free-standing HfO₂ slab (parent phase: monoclinic P21/c, orientation: (1̄11), cation layers: 6), each surface carrying 2 added H₂O per 44 Å² by LDA on r2SCAN+rVV10 geometries (remark: not checked against measurements) => energy relative to the bulk monoclinic (P21/c) phase and free H2O at 0 K 25.3 meV per cation
free-standing Hf₀.₅Zr₀.₅O₂ slab (parent phase: polar orthorhombic Pca21, orientation: (111), cation layers: 4), c as the polar axis, Hf layers alternating with Zr layers, 45 Å² surface cell with 4 H₂O added to each side and 1 H⁺ removed from the positive side and placed on the negative side by one-shot HSE06 on r2SCAN+rVV10 orbitals and geometries (remark: not checked against measurements) => energy relative to the bulk monoclinic (P21/c) phase and free H2O at 0 K 5.2 meV per cation